{"compound": "hexagonal LiBaSb", "space_group": "P63/mmc, #194", "system": "Zn at the Li position, 1 out of 8", "method": "r²SCAN", "remark": "doubtful", "unit cell dimension c [Å]": 9.296}
{"compound": "L12 FePt3", "space_group": "Pm-3m, #221", "system": "Rh at the Fe position, 1 out of 8", "method": "r²SCAN", "remark": "not the ground state; doubtful", "cell length a [Å]": 3.891, "mean dopant–neighbour distance over the 12 closest atoms [Å]": 2.777, "relative change in volume per atom [%]": 0.046}